| Crystal | System | Method | Result |
|---|---|---|---|
| otherwise H-covered Si(001)-2×1 with rebonded SB steps | reaction Al(CH3)3(g) → Al(CH3)2* + CH3* (dissociative adsorption) at two neighbouring rebonded atoms at a step's foot (bare Si and bare Si), 4.73 nm² cell | r2SCAN+rVV10 | change in the pre-reaction adsorption energy on including ZPE 0.01 eV; zero-point vibrational contribution to the energy of reaction, with the separated reactants as the zero of energy and the product as the final state 0.09 eV |
| α-cristobalite SiO2(101) with 4.9 single Si-OH groups per nm² | reaction O-MoCl4* + AlEt3 → O-MoEtCl3* + AlEt2Cl (ligand swap with a co-reactant; following O-H* + MoCl5 → O-MoCl4* + HCl; the grafted Mo is bonded to one O of the surface), 1.63 nm² surface cell | r2SCAN+rVV10 | change in the pre-reaction adsorption energy on including ZPE 0.01 eV; ZPE(separated products) − ZPE(separated reactants) 0.03 eV |